monoclinic LiCo<sub>2</sub>O<sub>4</sub> (P2/m) by r2SCAN meta-GGA => volume 9 Å³/atom
cubic Ba<sub>2</sub>PtTe (Fm-3m) by r²SCAN+rVV10 => volume 32 Å³/atom